Calculated properties

scandium-doped GaN, rocksalt phase, doping level 16.7% of cation sites, stress-free, one quasi-random Ga40Sc8N48 cell | GGA-PBEsol (remark: the same calculation in r2SCAN+rVV10 missed its lab check) | total energy difference with respect to the wurtzite phase: 580.9 meV per formula unit